{"formula": "NaLiTaNbO6", "sg": "C2, no. 5", "case": "-0.5% uniaxial strain along [001]", "xc": "DFT-PBE", "hole mass (harmonic mean over directions) [m_e]": 1.991, "energy relative to the unstrained cell [meV/atom]": 0.171, "uniaxial stress, positive in tension [GPa]": -0.487}